HSE06 run on NaLi2SiF8 (P2/m, #10) finished: maximum absolute site-projected moment within F spheres = 0.48 Bohr magnetons
r2SCAN run on BaLaCuSi3 (Fmmm, #69) finished: formation energy = -0.61 eV per atom
HSE06 run on Gd3NbO7 (Pc) finished: calculated Eg^dir = 4.52 eV
r2SCAN+rVV10 shifted to the HSE06 gap run on KPrSeS (R3m, #160) finished: zero-frequency electronic refractive index = 2.23, high-frequency dielectric constant = 4.99, refractive index n (λ = 589 nm) = 2.37, zero-frequency electronic birefringence Δn(0) = 0.130, optical birefringence at 589 nm = 0.175, Abbe value = 11
r2SCAN run on PdPt7 (Fm-3m, #225) finished: magnetic moment = 0.20 μB/atom
r2SCAN+rVV10 run on Y8GeTe4S3 (R-3m, #166) finished: formation energy = -1.83 eV per atom
r2SCAN run on Ba2La3Ti3NbO15 (P3c1, #158) finished: minimum Ti–O interatomic distance = 1.81 Å, minimum Nb–O interatomic distance = 1.86 Å, minimum La–O interatomic distance = 2.44 Å, minimum Ba–O interatomic distance = 2.70 Å
r2SCAN+rVV10 run on SbI2Cl (Imm2, #44) finished: minimum Sb–Cl interatomic distance = 2.40 Å, minimum Sb–I interatomic distance = 3.03 Å
r2SCAN+rVV10 run on K2MgUS4 (P2/m, #10) finished: formation energy = -1.71 eV per atom
r2SCAN run on RhPt2Au (R-3m, #166) finished: volume = 15.6 A^3/atom
r2SCAN+rVV10 run on PbGaIBr4 (C2/m, #12) finished: EFG tensor eigenvalue Vzz for Pb = 29.8 ×10²¹ V/m², EFG asymmetry parameter η at the Pb site = 0.60, EFG tensor eigenvalue Vzz for Ga = 5.77 ×10²¹ V/m², EFG asymmetry parameter η at the Ga site = 0.87, magnitude of the Ga quadrupole coupling constant = 23.9 MHz, highest-frequency Ga NQR line = 13.4 MHz
r2SCAN+rVV10 shifted to the HSE06 gap run on Na3Pr2SmSe6 (C2/m, #12) finished: zero-frequency electronic refractive index = 2.40, high-frequency dielectric constant = 5.74, refractive index n (λ = 589 nm) = 2.58, zero-frequency electronic birefringence Δn(0) = 0.137, optical birefringence at 589 nm = 0.185, optical absorption edge at 1 μm⁻¹ (direct transitions only) = 3.26 eV
r2SCAN+rVV10 run on ordered Rb0.5Na0.5TlCl2 (P2/m, #10) finished: 4p orbital population per Rb atom (occupied states) = 6.0, mean energy of the filled rubidium 4p states measured from the valence band edge = -9.15 eV, 6s orbital population per Tl atom (occupied states) = 1.9, mean energy of the filled thallium 6s states measured from the valence band edge = -3.33 eV, 6p orbital population per Tl atom (occupied states) = 0.8, 3p orbital population per Cl atom (occupied states) = 5.6
r2SCAN run on PdAu (Pmma) finished: Fermi-level density of states g(EF) in the presence of SOC = 0.58 per eV per atom
r2SCAN run on Co3S4 (C2/m, #12) finished: hole effective mass at 27 degrees from the direction perpendicular to the ab plane = 0.30 m0, hole eff. mass (b direction) = 0.35 m0, m*h (8° off [10−1]) = 0.44 m0
r2SCAN run on Ca4GeN4 (P-1, #2) finished: elastic shear modulus = 44.7 GPa, modulus of elasticity in tension = 116 GPa, lateral contraction ratio ν = 0.30, density = 3.51 g/cm^3, incompressibility K = 95.3 GPa, elastic anisotropy index Aᵁ = 1.9